RPBE//rev-vdW-DF2 gives the reaction WBr5(g) + 3/2 Si3H8(g) → WSi2(s) + 5/2 SiBr2(g) + 6 H2(g) (remark: this method missed its lab check, putting depositions too far uphill) an electronic energy change of the reaction, ΔE of -0.80 eV, a reaction free energy at 200 °C with each gas at 1 bar of -4.38 eV, a reaction free energy at 300 °C with each gas at 1 bar of -5.05 eV and a reaction free energy at 400 °C with each gas at 1 bar of -5.72 eV. rev-vdW-DF2 predicts that the reaction Rh(hfac)(CO)2(g) + 7/2 O3(g) → Rh(s) + 5/2 CF2O(g) + 1/2 CO2(g) + 4 CO(g) + 7/2 O2(g) + HF(g) (hfac: hexafluoroacetylacetonate) (remark: this method missed its lab check, putting depositions too far uphill) has an electronic energy change of the reaction, ΔE of -8.27 eV, a reaction free energy at 200 °C with each gas at 1 bar of -13.81 eV, a reaction free energy at 300 °C with each gas at 1 bar of -14.89 eV and a reaction free energy at 400 °C with each gas at 1 bar of -15.96 eV. RPBE//rev-vdW-DF2 predicts that the reaction 3 MoO2I2(g) + SiH(CH3)3(g) → Mo(s) + 2 MoOI3(g) + SiO(g) + 3 CO(g) + 5 H2(g) (remark: this method missed its lab check, putting depositions too far uphill) has an electronic energy change of the reaction, ΔE of 9.08 eV, a reaction free energy at 200 °C with each gas at 1 bar of 3.57 eV, a reaction free energy at 300 °C with each gas at 1 bar of 2.63 eV and a reaction free energy at 400 °C with each gas at 1 bar of 1.67 eV. rev-vdW-DF2 predicts that the reaction Ir(CH2CHCHCH2)Cp(g) + 3 CH3OH(g) → Ir(s) + 9/2 C2H2(g) + 3 CO(g) + 7 H2(g) (remark: this method missed its lab check, putting depositions too far uphill) has an electronic energy change of the reaction, ΔE of 13.60 eV, a reaction free energy at 200 °C with each gas at 1 bar of 4.67 eV, a reaction free energy at 300 °C with each gas at 1 bar of 3.21 eV and a reaction free energy at 400 °C with each gas at 1 bar of 1.72 eV. rev-vdW-DF2 predicts that the reaction Ru(C6H6)(chd)(g) + 5 CH3CH(CH3)OH(g) → Ru(s) + 5 CH3C(CH3)O(g) + 6 C2H4(g) (chd: 1,3-cyclohexadiene) (remark: this method missed its lab check, putting depositions too far uphill) has an electronic energy change of the reaction, ΔE of 4.04 eV, a reaction free energy at 200 °C with each gas at 1 bar of -1.16 eV, a reaction free energy at 300 °C with each gas at 1 bar of -2.11 eV and a reaction free energy at 400 °C with each gas at 1 bar of -3.05 eV. RPBE//rev-vdW-DF2 gives the reaction Pt(CH3)2(cod)(g) + 1/2 Si2Cl6(g) → PtSi(s) + CH2CHCCH(g) + 1/2 C2H4(g) + 3/2 C2H2(g) + 2 CH3(g) + 3 HCl(g) (cod: 1,5-cyclooctadiene) (remark: this method missed its lab check, putting depositions too far uphill) an electronic energy change of the reaction, ΔE of 9.35 eV, a reaction free energy at 200 °C with each gas at 1 bar of 3.38 eV, a reaction free energy at 300 °C with each gas at 1 bar of 2.31 eV and a reaction free energy at 400 °C with each gas at 1 bar of 1.25 eV. RPBE//rev-vdW-DF2 gives the reaction 1/2 CoSi(s) + Si2Cl6(g) → 1/2 CoSi2(s) + 3/2 SiCl4(g) (remark: not checked against measurements) an electronic energy change of the reaction, ΔE of -0.19 eV, a reaction free energy at 200 °C with each gas at 1 bar of -0.46 eV, a reaction free energy at 300 °C with each gas at 1 bar of -0.50 eV and a reaction free energy at 400 °C with each gas at 1 bar of -0.55 eV. r2SCAN+rVV10//rev-vdW-DF2 predicts that the reaction 2 AlH3(N(CH3)3)(g) + Rh(CH2CHCH2)(CO)2(g) → RhAl(s) + AlH2(CH2CHCH2)(g) + 2 N(CH3)3(g) + 2 CO(g) + 2 H2(g) (remark: this method missed its lab check, putting depositions too far uphill) has an electronic energy change of the reaction, ΔE of -0.21 eV, a reaction free energy at 200 °C with each gas at 1 bar of -2.94 eV, a reaction free energy at 300 °C with each gas at 1 bar of -3.45 eV and a reaction free energy at 400 °C with each gas at 1 bar of -3.97 eV. RPBE//rev-vdW-DF2 gives the reaction 52 TiAl(s) + Al(CH3CH(CH2)CH3)3(g) → 53/2 TiAl2(s) + 27/2 TiH2(s) + 12 TiC(s) (remark: this method missed its lab check, putting depositions too far uphill) an electronic energy change of the reaction, ΔE of -21.59 eV, a reaction free energy at 200 °C with each gas at 1 bar of -20.26 eV, a reaction free energy at 300 °C with each gas at 1 bar of -19.53 eV and a reaction free energy at 400 °C with each gas at 1 bar of -18.83 eV. optB88-vdW//rev-vdW-DF2 predicts that the reaction Rh(cod)Cp(g) → Rh(s) + 35/4 C(s) + 17/4 CH4(g) (cod: 1,5-cyclooctadiene) (remark: this method missed its lab check, putting depositions too far uphill) has an electronic energy change of the reaction, ΔE of -5.50 eV, a reaction free energy at 200 °C with each gas at 1 bar of -7.78 eV, a reaction free energy at 300 °C with each gas at 1 bar of -8.20 eV and a reaction free energy at 400 °C with each gas at 1 bar of -8.61 eV. optB88-vdW//rev-vdW-DF2 predicts that the reaction 27 Mo(s) + Mo(PhMe)2(g) → 14 Mo2C(s) + 8 H2(g) (remark: this method missed its lab check, putting depositions too far uphill) has an electronic energy change of the reaction, ΔE of -7.85 eV, a reaction free energy at 200 °C with each gas at 1 bar of -13.78 eV, a reaction free energy at 300 °C with each gas at 1 bar of -14.58 eV and a reaction free energy at 400 °C with each gas at 1 bar of -15.42 eV. rev-vdW-DF2 predicts that the reaction Ti(N(CH3)2)2Cl2(g) + 7 AlH3(N(CH3)3)(g) → Al3Ti(s) + 2 AlH2(N(CH3)2)(g) + 2 AlH2Cl(g) + 7 N(CH3)3(g) + 13/2 H2(g) (remark: this method missed its lab check, putting depositions too far uphill) has an electronic energy change of the reaction, ΔE of 2.86 eV, a reaction free energy at 200 °C with each gas at 1 bar of -3.46 eV, a reaction free energy at 300 °C with each gas at 1 bar of -4.66 eV and a reaction free energy at 400 °C with each gas at 1 bar of -5.85 eV.